Simulation summary

| compound | space group | system | functional | remark | result |
|---|---|---|---|---|---|
| Rh2Sn | Pnma | (110) face, 6.7-Å-thick slab | hybrid DFT (HSE06) | doubtful: it includes the strain energy of another functional's geometry | surface energy per unit area 1.8 J/m² |
| W3VS7Te | P3m1 | neutral Te-on-S antisite defect (Te_S) (site 2 of 7), 36-atom simulation cell | HSE03 | - | total spin magnetic moment of the cell 3 μB; highest spin magnetic moment among all atomic sites 1.057 μB |
| YSc4In3N8 | Cm | substitutional O impurity at the N site (ON) (site 7 of 8), 1/16 substitution | DFT (r2SCAN) | - | unit-cell parameter a 10.27 Å; b 4.641 Å; c 9.193 Å; avg. dopant–NN distance (6 neighbors) 2.349 Å; per-atom volume change ΔV/V0 -0.088 % |
| Ga2AlPAs2 | Imm2 | (010) face, 11.9-Å-thick slab | DFT (r2SCAN) | - | electron affinity 4.2 eV |
| CsBeF3 | P212121 | (001) face, 12.9-Å-thick slab | DFT (LDA) | - | computed direct band gap 6.472 eV |
| CaPdRuGe2 | I-4m2 | neutral missing Ca atom (VCa), vs. pure elements, 25 atoms/cell | hybrid DFT (HSE06) | doubtful: it includes the strain energy of another functional's geometry | E_f 3.3 eV |
| Sn3S4Se2 | - | substitutional P impurity at the Se site (PSe) in a sheet, 16.7% P doping | DFT (r2SCAN) | doubtful | WF 6.4 eV |
| ZrNi2Si2 | I4/mmm | As substituting for Ni, 1 in 10 | DFT (r2SCAN) | - | density of states N(E) averaged over approximately EF ± 0.4 eV 0.426 states/eV per atom |
| Au3Cu | Pm-3m | (311) face, 7.2-Å-thick slab | mTASK | - | density of states N(E) averaged over approximately EF ± 0.2 eV 0.247 states/eV per atom |
| Al2In4PAs5 | P1 | - | DFT-PBEsol | - | effective mass of electrons 0.04 m_0 |
| chalcopyrite AgInSe2 | I-42d | Bi substituting for Ag, 1 in 8 | PET-OMat-S (machine-learned potential) | - | substitution energy E_sub 1.3 eV |
| AgGaOS | P21/c | (001) surface, 14.6 Å film | DFT (LDA) | - | electron affinity 5.0 eV |